Calculated properties

crystal, space group, case, functional, remark, result
CoFe5Ni4, P2/m, -, PBEsol, -, DOS near EF (about ±0.2 eV) 0.798 states/eV per atom; degree of spin polarisation around EF -30.76 %; highest spin moment of any atom 2.512 Bohr magnetons
Sn2VS4Se2, -, sheet, HSE06, doubtful, work function Φ 6.3 eV